HSE06 on r2SCAN+rVV10 geometries predicts that rock salt AlN with Gd on 25% of the cation sites (stress-free, one quasi-random Al36Gd12N48 cell) (remark: the same calculation in r2SCAN+rVV10 missed its lab check) has a relative energy with respect to the wurtzite phase of 406.6 meV per formula unit.
DFT (LDA) gives a superlattice of alternating (110) layers of rock-salt MgO and BeO (3 and 1 cation planes in turn, stress-free, space group Pm, pseudocubic axes a ≤ b) (remark: the same calculation in r2SCAN+rVV10 missed its lab check) a soft TO mode frequency for E ∥ a of 400 cm^-1, an ω_soft (E ∥ b) of 400 cm^-1, a soft-mode frequency (E ∥ c) of 302 cm^-1, a fractional soft-mode contribution to ε_ion along a of 0.16, a ratio of the soft-mode dielectric strength to the ionic permittivity along b of 0.16 and a fraction of the c-axis ionic permittivity due to the soft mode of 0.15.
PBEsol on HSE06 geometries gives the N self-interstitial (Nᵢ) in AlN (charge +2, spin 1/2, about C1 symmetry, nucleus: Al with 4 N at 1.86 to 1.90 Å, 4.46 Å from the atom with the most spin) a ²⁷Al quadrupolar coupling constant of -4.05 MHz and a site spin magnetisation (Voronoi-cell integration) of 0.004 electrons.
harmonic transition-state theory on optB88-vdW//rev-vdW-DF2 gives the elementary step Al(CH₃CH(CH₂)CH₃)3Br* → Al(CH₃CH(CH₂)CH₃)2Br* + CH₃CH(CH₂)CH₃* over the Al-terminated (110) surface of Al₃Ta (remark: the same calculation in rev-vdW-DF2 missed its lab check on barriers; only an estimate, as no saddle converged) a log10 k_fwd (s⁻¹) at 200 °C of 7.6, a log10 k_fwd (s⁻¹) at 300 °C of 8.5, a log10 k_fwd (s⁻¹) at 400 °C of 9.1 and a log10 kb (s⁻¹ per site, unit coverages) at 300 °C of 5.4.